DFT results

## Pb$_{16}$HgZr$_{15}$O$_{48}$ (space group No. 1)
a calculation of effective masses (r2SCAN on HSE06's structure, without spin-orbit coupling) results
remark: or more
electron effective mass in the heaviest direction: 50 m₀

## K2Ba3Hf2O5ClF5 (space group P4mm)
r2SCAN+rVV10 results
remark: or more
electron effective mass in the heaviest direction: 50 m₀
hole effective mass in the heaviest direction: 50 m₀